Simulation summary

Ho4Mn3B6 in R-3m by PBE → unit-cell edge length a 5.319 Å, c-axis length 21.18 Å
RhAl$_{3}$ in P$\bar{6}$m2, no. 187 by PET-OMat-S (machine-learned potential) → second-order elastic constant C$_{44}$ 2.89 GPa, Poisson's ratio (Voigt–Reuss–Hill average) 0.420
PtPdSi2 in P21/m by SevenNet-l3i5 (machine-learned potential) → formation energy from the elements -0.61 eV per atom
Ni$_{8}$SiGe$_{3}$ in P$\bar{6}$m2, no. 187 by PBE → formation energy from the elements -0.33 eV per atom